{"formula": "Al(Me-amd)I2(ads) → AlI2(ads) + Me-amd(ads) on CoAl(110) (Al/Co-terminated)", "case": "Me-amd: N,N'-dimethylacetamidinate", "xc": "harmonic transition-state theory on RPBE//rev-vdW-DF2", "remark": "a bond is so stretched that an adsorbate may be little more than its pieces; close to its periodic image, so may depend on the cell's size; only an estimate, as no saddle converged; further bonds break past the saddle", "log10 of the backward rate constant in s⁻¹ (300 °C, per site at unit coverages)": -9.2}
{"formula": "(101)-oriented SiO2 in the alpha-cristobalite phase with 4.9 surface F atoms per nm²", "case": "etch step (*O)3SiF + COF2(g) → (*O)2SiF2 + *OCOF (COF2 breaking the Si-O back bond), computational cell spanning 1.63 nm² in the surface plane", "xc": "RPBE//r2SCAN+rVV10", "remark": "r2SCAN+rVV10 missed its lab check on barriers", "activation barrier (from the adsorbed state) [eV]": 2.22, "transition-state energy (relative to the separated reactants) [eV]": 2.35, "reverse barrier [eV]": 1.23, "overall barrier (largest rise from any state to a later one) [eV]": 2.35}
{"formula": "gas-phase electron-impact dissociative ionization HfCl(OH)3 + e⁻ → OH⁺ + HfCl(OH)2 + 2e⁻", "xc": "B2GP-PLYP-D3(BJ)//ωB97X-D3(BJ)", "remark": "not checked against measurements", "thermochemical threshold energy at 0 K [eV]": 18.65}
{"formula": "HfO2/SiO2 bilayer on Si(110)", "case": "Si dangling bond (backed by three Si, a centre of the Pb family) near the interface, interface 1 (SiO2 on the upper Si(110) face), 0.9 Å into the Si", "xc": "HSE", "remark": "one site in one model", "net spin moment (charge state 0) [μB]": 1, "length of the Si atom's shortest bond, to Si (charge state 0) [Å]": 2.298, "intrinsic atomic orbital (IAO) charge of the Si atom (charge state 0) [e]": -0.09, "largest Hirshfeld spin of one atom, on Si (charge state 0) [μB]": 0.52}